Within LAK on r2SCAN geometries, an O atom (bonded to 4 In at 2.10 to 2.26 Å) in a-InZnO (In:Zn = 2:1) (defect-free, quenched sample 6) (remark: such values missed their lab check; a learned potential made the glass) is found to have a quadrupole coupling C_Q of ¹⁷O of 3.58 MHz.
Within r²SCAN, an O atom (bonded to 1 Ga and 4 Zn; to 4 Zn without the defect; 2.89 Å from the defect) at interstitial H (charge -1; as H on metal; nearest metals In at 1.9 Å, Ga at 1.9 Å, Zn at 2.0 Å, Ga at 3.1 Å and Ga at 3.3 Å) in amorphous In-Ga-Zn oxide (In:Ga:Zn = 1:3:2) (remark: such values missed their lab check; a learned potential made the glass; usually not the lowest form at this charge; the sign means little, as η is near 1) is found to have a quadrupole coupling C_Q of ¹⁷O of 2.13 MHz and a field-gradient asymmetry η of 0.95.